Calculated properties

crystal & symmetry & theory & HSE06 band gap reduction on ferromagnetic spin alignment [eV] & HSE06 energy gap of the FM spin configuration [eV] \\
\hline
NaMnF5 & C2/m, no. 12 & HSE06 & 0.82 & 3.04 \\
LiMnF4 & P21/c & HSE06 & 0.15 & 3.73 \\